Compound & Case & Functional & Remark & Result \\
\hline
an O vacancy with added Cl near the interface of orthorhombic Hf0.5Zr0.5O2(100) on amorphous Al2O3 & 0.7 Å into the amorphous Al2O3 from interface 1 & HISS & one site in one model; not checked against measurements & Cl binding energy at fixed charge state q = +1 (free-atom reference, positive = bound) 3.03 eV; binding energy (positive if bound) relative to a free Cl atom (Fermi level at the CBM of orthorhombic Hf0.5Zr0.5O2) 2.11 eV \\
a Ge dangling bond (backed by two Si and one Ge) with added Cl near the interface of SiO2 on relaxed Si0.5Ge0.5(001) & 1.4 Å into the Si0.5Ge0.5 from interface 1 & HSE06 & one site in one model; the site was built around H, so may be tight; a lower structure may be missing; not checked against measurements & Cl binding energy at fixed charge state q = 0 (free-atom reference, positive = bound) 2.79 eV; binding energy relative to an isolated Cl atom (positive if bound) with the Fermi level at the valence band maximum of Si$_{0.5}$Ge$_{0.5}$ 2.76 eV; Cl binding energy E$_{b}$ (free-atom reference, positive if bound, E$_{F}$ at Si$_{0.5}$Ge$_{0.5}$ midgap) 2.79 eV; energy released on binding a free Cl atom with the Fermi level at the bottom of the Si$_{0.5}$Ge$_{0.5}$ conduction band 2.47 eV \\